First-principles data

Q: What does GGA-PBEsol give for spherocobaltite (cobalt(II) carbonate)?
A: The cell parameter a is 4.616 angstrom and the unit-cell parameter c is 14.634 angstrom.
Experimentally, it has a = 4.658, c = 14.958 Å (calcite type (cobalticalcite), 299 K, X-ray diffraction).

Task: estimate the BEEF-vdW result for MgCu2 (Fd-3m).
Answer: cell parameter a 7.119 angstrom
When it is measured, a = 7.05 Å (cubic Laves, MgCu2 type).

Task: estimate the HSE06 hybrid DFT result for tetragonal RDP.
Answer: cell parameter a 7.632 angstrom and unit-cell parameter c 7.332 angstrom
Experimentally, it has a = 7.606, c = 7.301 Å (KDP type, 298 K).

Q: What does vdW-DF3-opt2 give for epsilon-iron monosilicide (P2₁3, no. 198)?
A: The cell parameter a is 4.431 angstrom.
In experiments on FeSi (P213), a = 4.476 Å (FeSi type (B20)).